With r2SCAN+rVV10, we obtain for In<sub>Au</sub> (site 2 of 3) in orthorhombic La<sub>2</sub>Au<sub>4</sub>AgGa<sub>3</sub> (C222) (1 out of 12) a ΔE<sub>sub</sub> of 0.2 eV.
With DFT (LDA), we obtain for Ca<sub>Sr</sub> in double perovskite strontium aluminum tantalate (1 out of 8) (remark: doubtful: it includes the strain energy of another functional's geometry) a ΔE<sub>sub</sub> of 0.3 eV.
With hybrid DFT (HSE06), we obtain for Hg<sub>Cu</sub> (site 1 of 2) in orthorhombic Cu<sub>3</sub>PS<sub>4</sub> (copper(I) tetrathiophosphate) (Pmn2<sub>1</sub>) (1 out of 12) (remark: doubtful: it includes the strain energy of another functional's geometry) a ΔE<sub>sub</sub> of 2.1 eV.
With DFT (PBEsol), we obtain for Sb substituting for Zn (site 1 of 2) in CdZn2S3 (R3m) (1 in 8) a ΔE<sub>sub</sub> of 3.3 eV.
Calculations on Ga<sub>B</sub> in trigonal YNi<sub>3</sub>AuB (P-31m) (1 out of 6) with PET-MAD-S 1.6 (machine-learned potential) yield a ΔE<sub>sub</sub> of 1.6 eV.
Calculations on Cl substituting for S in UPS (P4/nmm) (1 in 8) with DFT (LDA) yield a ΔE<sub>sub</sub> of 0.7 eV.
Calculations on Au<sub>Ag</sub> in cubic Ag<sub>3</sub>Te (Pm-3m) (1 out of 24) with hybrid DFT (HSE06) yield a ΔE<sub>sub</sub> of 0.2 eV.
Calculations on Al<sub>B</sub> (3-fold site) in α-lanthanum metaborate (1 out of 12) with hybrid DFT (HSE06) yield a ΔE<sub>sub</sub> of -0.8 eV.
Calculations on Se<sub>O</sub> (site 1 of 2) in hexagonal barium metatitanate (P6<sub>3</sub>/mmc) (1 out of 18) with SevenNet-l3i5 (machine-learned potential) yield a ΔE<sub>sub</sub> of 4.3 eV.
Calculations on Re<sub>Ta</sub> in trigonal TaB<sub>2</sub> (tantalum diboride) (P-3m1) (1 out of 18) with vdW-DF3-opt1 yield a ΔE<sub>sub</sub> of 2.7 eV.
With DFT (PBEsol), we obtain for Hf substituting for V in V2NbMoS8 (Imm2) (1 in 4) (remark: doubtful: it includes the strain energy of another functional's geometry) a ΔE<sub>sub</sub> of -0.6 eV.
Calculations on Si<sub>In</sub> (site 3 of 3) in orthorhombic In<sub>4</sub>Ga<sub>3</sub>AlN<sub>8</sub> (Cmm2) (1 out of 8) with DFT (PBEsol) yield a ΔE<sub>sub</sub> of -1.9 eV.